First-principles data

Within HSE06 ΔSCF on r2SCAN geometries, Cl on O's site next to Cl on O's site in Cu2O [Pn-3m] (charge 0, atom: Cu with 1 O at 2.03 Å, 1 Cl at 2.22 Å and 4 Cu at 2.41 to 2.49 Å, part of the defect) (remark: such values missed their lab check, which had only other elements) is found to have an EB(Cu 2p) − EB(Cu 2p, perfect crystal) of 0.16 eV.
Within HSE, a substitutional gallium dopant (GaC) in cubic diamond (carbon) (charge 0, spin 1/2, about C3v symmetry, nucleus: C with 4 C at 1.53 to 1.55 Å, 2.34 Å from the atom with the most spin, mean of 3 alike) is found to have an isotropic HFCC for ¹³C of 20.7 MHz, a dipolar part of the ¹³C hyperfine interaction, (A∥ − A_iso)/2 of 6.02 MHz, an integrated spin magnetization in the atom's Voronoi volume of 0.042 electrons, a s-projected spin magnetization within the atom's PAW sphere of 0.004 electrons and a Np↑ − Np↓ in the atom's PAW sphere of 0.030 electrons.
Within r2SCAN with semicore states, an O atom (bonded to 3 Ga at 1.86 to 2.03 Å) in amorphous oxide of In and Ga in the atomic ratio 1:5 (no defects, quench #8) (remark: such values missed their lab check; a learned potential made the glass) is found to have a ¹⁷O QCC (C_Q) of 4.45 MHz.
Within r2SCAN+rVV10, a 6-atom Pd cluster on α-cristobalite SiO2(101) with 2.4 OSiMe3 and 2.4 OH per nm² (lowest form found, unreacted with the surface) (remark: this method missed its lab check; may include a change of the surface itself; an atom lies within the surface; this method wrongly makes the bulk metal magnetic) is found to have an E_form per atom (vs. bulk metal) of 1.83 eV.